Formula; Symmetry; Functional; Wavenumber of the lowest-lying optical phonon at the Brillouin zone centre (negative if imaginary) [cm⁻¹]
NiAg3; No. 221; LDA; 124.3